First-principles data

Crystal  System  Functional  N(E) within ~0.2 eV of E_F [states/eV per atom]
Ag3O4  (010) film, about 9 Å thick, with C for the outermost O  r2SCAN  0.374